With transition-state theory on ωB97M-V//r2SCAN+rVV10, we obtain for the reaction [CHO2]* + Ru(tmm)(CO)3 → [CHO2]Ru(tmm)(CO)2* + CO (Ru(tmm)(CO)3 = tricarbonyl(trimethylenemethane)ruthenium) at a full inhibitor layer of HCOOH (bound by HCOOH + OH* → CHO2* + H2O; 4.1 per nm²), less one molecule per cell, on amorphous SiO2 with 4.1 OH per nm² (1.45 nm² cell, gas at 10 Pa) (remark: not checked against measurements; an unconfirmed saddle; one patch of a glass that a learned potential made; the slab has a lower form; with estimated vibrations) a log₁₀ of the net reaction rate per surface site (s⁻¹) at 150 °C, side reactions ignored of -14.2, a log₁₀ of the net reaction rate per surface site (s⁻¹) at 250 °C, side reactions ignored of -11.8 and a log₁₀ of the net reaction rate per surface site (s⁻¹) at 350 °C, side reactions ignored of -10.2.
With transition-state theory on ωB97M-V//r2SCAN+rVV10, we obtain for the reaction C5H9O2* + H* → tBuCOOH at a full inhibitor layer of pivalic acid (bound by tBuCOOH + NH2* → C5H9O2* + NH3; 3.4 per nm²) on amorphous Si3N4 surface with 4.3 NH2 nm⁻² and 4.3 NH nm⁻² (slab cell with a surface area of 1.16 nm²) (remark: r2SCAN+rVV10 missed its lab check on layers' densities and losses; a higher saddle may lie on the way; its edge-sharing tetrahedra may be unusually reactive; one patch of a glass that a learned potential made; the loss may only thin the layer; the slab has a lower form) a log₁₀ of the net reaction rate per surface site (s⁻¹) at 150 °C, side reactions ignored of -28.5, a log₁₀ of the net reaction rate per surface site (s⁻¹) at 250 °C, side reactions ignored of -19.4, a log₁₀ of the net reaction rate per surface site (s⁻¹) at 350 °C, side reactions ignored of -13.2 and a log₁₀ of the net reaction rate per surface site (s⁻¹) at 450 °C, side reactions ignored of -8.9.
With transition-state theory on r2SCAN+rVV10, we obtain for the reaction [CH3O3S]* + HfCl4 → Cl* + [CH3O3S]HfCl3* at a full inhibitor layer of methanesulfonic acid (bound by MeSO3H + OH* → CH3SO3* + H2O; 4.2 per nm²), less one molecule per cell, on amorphous HfO2 with 6.7 OH/nm² (supercell area 1.19 nm², p_gas = 10 Pa) (remark: not checked against measurements; one patch of a glass that a learned potential made; other bonds change too; the product can fall back, so it assumes a further step that takes 1 s; the reference layer relaxed to a lower form; with estimated vibrations) a log₁₀ of the net reaction rate per surface site (s⁻¹) at 150 °C, side reactions ignored of -5.7, a log₁₀ of the net reaction rate per surface site (s⁻¹) at 250 °C, side reactions ignored of -6.3 and a log₁₀ of the net reaction rate per surface site (s⁻¹) at 350 °C, side reactions ignored of -7.4.
With transition-state theory on r2SCAN+rVV10, we obtain for the reaction MoCl5 → MoCl4* + Cl* at a full inhibitor layer of acetic acid (bound by AcOH → C2H3O2* + ½ H2; 7.6 per nm²) on bare Ru(0001) (1.57 nm² cell, gas at 10 Pa) (remark: not checked against measurements; a product has no bond to the surface, and might desorb; each molecule is taken to wait as the bound ion; the adsorbed precursor is ionized, so this holds only at about one per cell; the inhibitors move aside, over an unknown barrier; the product can fall back, so it assumes a further step that takes 1 s; with estimated vibrations) a log₁₀ of the net reaction rate per surface site (s⁻¹) at 250 °C, side reactions ignored of -12.9, a log₁₀ of the net reaction rate per surface site (s⁻¹) at 400 °C, side reactions ignored of -11.7 and a log₁₀ of the net reaction rate per surface site (s⁻¹) at 550 °C, side reactions ignored of -12.1.
With transition-state theory on optB88-vdW//r2SCAN+rVV10, we obtain for the reaction Mo(CO)6 → Mo(CO)5* + CO* at a full inhibitor layer of trimethoxy(phenyl)silane (bound by SiPh(OMe)3 → SiC9H13O3* + ½ H2; 1.3 per nm²), less one molecule per cell, on clean (110) surface of molybdenum (supercell area 1.54 nm², p_gas = 10 Pa) (remark: not checked against measurements; from a constrained structure, not a true saddle; with estimated vibrations) a log₁₀ of the net reaction rate per surface site (s⁻¹) at 150 °C, side reactions ignored of 4.2, a log₁₀ of the net reaction rate per surface site (s⁻¹) at 250 °C, side reactions ignored of 4.2 and a log₁₀ of the net reaction rate per surface site (s⁻¹) at 350 °C, side reactions ignored of 4.1.
Calculations on the reaction TaCl5 → TaCl4* + Cl* at a full inhibitor layer of aniline (bound by aniline → C6H6N* + ½ H2; 2.0 per nm²), less one molecule per cell, on bare W(110) (1.48 nm² cell, gas at 10 Pa) with transition-state theory on optB88-vdW//r2SCAN+rVV10 (remark: not checked against measurements; the inhibitors move aside, over an unknown barrier; the product can fall back, so it assumes a further step that takes 1 s; with estimated vibrations) yield a log₁₀ of the net reaction rate per surface site (s⁻¹) at 250 °C, side reactions ignored of -0.3, a log₁₀ of the net reaction rate per surface site (s⁻¹) at 400 °C, side reactions ignored of -0.2 and a log₁₀ of the net reaction rate per surface site (s⁻¹) at 550 °C, side reactions ignored of -0.2.
With transition-state theory on ωB97M-V//r2SCAN+rVV10, we obtain for the reaction C6H13S* + H* → HexSH at a full inhibitor layer of hexanethiol (bound by HexSH + OH* → C6H13S* + H2O; 4.5 per nm²) on amorphous Al2O3 with 7.2 OH/nm² (slab cell with a surface area of 1.11 nm²) (remark: r2SCAN+rVV10 missed its lab check on layers' densities and losses; one patch of a glass that a learned potential made; the slab has a lower form) a log₁₀ of the net reaction rate per surface site (s⁻¹) at 150 °C, side reactions ignored of -1.1, a log₁₀ of the net reaction rate per surface site (s⁻¹) at 250 °C, side reactions ignored of 2.8, a log₁₀ of the net reaction rate per surface site (s⁻¹) at 350 °C, side reactions ignored of 4.7 and a log₁₀ of the net reaction rate per surface site (s⁻¹) at 450 °C, side reactions ignored of 6.0.
With transition-state theory on r2SCAN+rVV10, we obtain for the reaction PH3 → PH2* + H* (opening one of the surface's Si-Ge bonds) on Si0.5Ge0.5(100)-(2×1), with one H on each dimer atom (1.22 nm² cell, gas at 10 Pa) (remark: this method missed its lab check on sticking probabilities; one random arrangement of the alloy; the product can fall back, so it assumes a further step that takes 1 s) a log₁₀ of the net reaction rate per surface site (s⁻¹) at 150 °C, side reactions ignored of -15.9, a log₁₀ of the net reaction rate per surface site (s⁻¹) at 250 °C, side reactions ignored of -12.7, a log₁₀ of the net reaction rate per surface site (s⁻¹) at 350 °C, side reactions ignored of -10.5 and a log₁₀ of the net reaction rate per surface site (s⁻¹) at 450 °C, side reactions ignored of -9.8.
Calculations on the reaction MoO2Cl2 → MoO2Cl* + Cl* at a full inhibitor layer of butanethiol (bound by BuSH + OH* → C4H9S* + H2O; 5.2 per nm²) on amorphous InGaZnO4 with 6.9 OH per nm² (1.16 nm² cell, gas at 10 Pa) with transition-state theory on HSE06-D3(BJ)//r2SCAN+rVV10 (remark: not checked against measurements; an unconfirmed saddle; one patch of a glass that a learned potential made; the product can fall back, so it assumes a further step that takes 1 s; the slab has a lower form; with estimated vibrations) yield a log₁₀ of the net reaction rate per surface site (s⁻¹) at 250 °C, side reactions ignored of -13.0, a log₁₀ of the net reaction rate per surface site (s⁻¹) at 400 °C, side reactions ignored of -13.1 and a log₁₀ of the net reaction rate per surface site (s⁻¹) at 550 °C, side reactions ignored of -13.0.
Calculations on the reaction HfCp(NMe2)3 → C11H22HfN3* + H* (by C-H scission; HfCp(NMe2)3 = (cyclopentadienyl)tris(dimethylamido)hafnium) at a full inhibitor layer of butyl(dimethylamino)dimethylsilane (bound by SiMe2(nBu)(NMe2) → SiC8H20N* + ½ H2; 1.3 per nm²), less one molecule per cell, on clean (111) surface of copper (supercell area 1.48 nm², p_gas = 10 Pa) with transition-state theory on optB88-vdW//r2SCAN+rVV10 (remark: not checked against measurements; assumes that the H is carried off; with estimated vibrations) yield a log₁₀ of the net reaction rate per surface site (s⁻¹) at 150 °C, side reactions ignored of 4.1, a log₁₀ of the net reaction rate per surface site (s⁻¹) at 250 °C, side reactions ignored of 3.9 and a log₁₀ of the net reaction rate per surface site (s⁻¹) at 350 °C, side reactions ignored of 3.2.
Calculations on the reaction [C2H5O]* + MoCl5 → Cl* + [C2H5O]MoCl4 at a full inhibitor layer of ethanol (bound by EtOH + OH* → C2H5O* + H2O; 4.1 per nm²), less one molecule per cell, on amorphous TiO2 with 4.1 OH/nm² (supercell area 1.46 nm², p_gas = 10 Pa) with transition-state theory on rev-vdW-DF2//r2SCAN+rVV10 (remark: not checked against measurements; from a constrained structure, not a true saddle; one patch of a glass that a learned potential made; the adsorbed product is only the whole precursor, with a bridging ligand; the products lie above the transition state; with estimated vibrations) yield a log₁₀ of the net reaction rate per surface site (s⁻¹) at 250 °C, side reactions ignored of 4.1, a log₁₀ of the net reaction rate per surface site (s⁻¹) at 400 °C, side reactions ignored of 3.7 and a log₁₀ of the net reaction rate per surface site (s⁻¹) at 550 °C, side reactions ignored of 3.0.